## Li₂CdSnSe₄ (Pna2₁, orthorhombic)
r2SCAN+rVV10 results
net moment: 0.00 μB per atom